Computed values

Calculations on the gas-phase dissociative electron attachment e⁻ + GaMeI → GaMe + I⁻ with ωB97M-V//ωB97X-D3(BJ) (remark: not checked against measurements) yield a thermochemical threshold energy at 0 K of -1.34 eV.
With ωB97M-V//ωB97X-D3(BJ), we obtain for the gas-phase dissociative electron attachment e⁻ + SiMe3I → SiMe3 + I⁻ (remark: not checked against measurements) a thermochemical threshold energy at 0 K of 0.61 eV.
With PBE0-D3(BJ)//ωB97X-D3(BJ), we obtain for dissociative ionization of gaseous IrO2F2 into IrOF2 + O⁺ + 2 e⁻ by electron impact (remark: not checked against measurements) a thermochemical threshold energy at 0 K of 16.96 eV.
Calculations on the gas-phase ion-pair formation e⁻ + Ge(OH)(dmamp) → Ge(dmamp)⁺ + OH⁻ + e⁻ (dmamp: 1-dimethylamino-2-methyl-2-propoxo) with r2SCAN-D4//ωB97X-D3(BJ) (remark: not checked against measurements) yield a thermochemical threshold energy at 0 K of 7.95 eV.
Calculations on the gas-phase electron–GeCl2I2 collision process yielding the GeCl2I⁺ fragment ion, a neutral I atom and 2 free electrons with B2GP-PLYP-D3(BJ)//ωB97X-D3(BJ) (remark: not checked against measurements) yield a thermochemical threshold energy at 0 K of 10.56 eV.
Calculations on the gas-phase dissociative ionization e⁻ + SiMe(OH)2 → Si(OH)2⁺ + CH3 + 2 e⁻ with B2GP-PLYP-D3(BJ)//ωB97X-D3(BJ) (remark: not checked against measurements) yield a thermochemical threshold energy at 0 K of 10.69 eV.
With B2GP-PLYP-D3(BJ)//ωB97X-D3(BJ), we obtain for the gas-phase dissociative ionization e⁻ + SnCl4(NMe3) → SnCl4⁺ + NMe3 + 2 e⁻ (remark: not checked against measurements) a thermochemical threshold energy at 0 K of 12.12 eV.
Calculations on the gas-phase dissociative electron attachment e⁻ + imidazole → C3H3N2 (SMILES C1=CN=C[N]1) + H⁻ with B2GP-PLYP-D3(BJ)//ωB97X-D3(BJ) (remark: not checked against measurements) yield a thermochemical threshold energy at 0 K of 3.57 eV.
Calculations on the gas-phase dissociative electron attachment e⁻ + CoCl2(PH3) → CoCl2⁻ + PH3 with CCSD(T)//ωB97X-D3(BJ) (remark: not checked against measurements) yield a thermochemical threshold energy at 0 K of -1.82 eV.
With PBE0-D3(BJ)//ωB97X-D3(BJ), we obtain for dissociative ionization of gaseous SnCl3I into SnCl2I + Cl⁺ + 2 e⁻ by electron impact (remark: not checked against measurements) a thermochemical threshold energy at 0 K of 16.39 eV.
Calculations on the gas-phase ion-pair formation e⁻ + Hf(SiH3)Cl3 → Hf(SiH3)Cl2⁺ + Cl⁻ + e⁻ with ωB97M-V//ωB97X-D3(BJ) (remark: not checked against measurements) yield a thermochemical threshold energy at 0 K of 9.17 eV.
With PBE0-D3(BJ)//ωB97X-D3(BJ), we obtain for the gas-phase dissociative ionization e⁻ + Nb(NtBu)H2 → Nb(NtBu)H⁺ + H + 2 e⁻ (remark: not checked against measurements) a thermochemical threshold energy at 0 K of 9.41 eV.
With ωB97M-V//ωB97X-D3(BJ), we obtain for the dipolar dissociation (DD) channel e⁻ + AsH2(OH) → H⁻ + [AsH(OH)]⁺ + e⁻ (gas phase) (remark: not checked against measurements) a thermochemical threshold energy at 0 K of 10.40 eV.
With PBE0-D3(BJ)//ωB97X-D3(BJ), we obtain for the gas-phase ion-pair formation e⁻ + RhCp(CO)(PF3) → RhCp(PF3)⁻ + CO⁺ + e⁻ (remark: not checked against measurements) a thermochemical threshold energy at 0 K of 14.76 eV.
With B2GP-PLYP-D3(BJ)//ωB97X-D3(BJ), we obtain for Ni–F bond cleavage on electron attachment to gas-phase NiF giving F⁻ and neutral Ni (remark: not checked against measurements) a thermochemical threshold energy at 0 K of 0.97 eV.
With r2SCAN-D4//ωB97X-D3(BJ), we obtain for the gas-phase dissociative ionization e⁻ + Si(iBu)F2 → SiF2 + iBu⁺ (rearranged) + 2 e⁻ (remark: not checked against measurements) a thermochemical threshold energy at 0 K of 8.25 eV.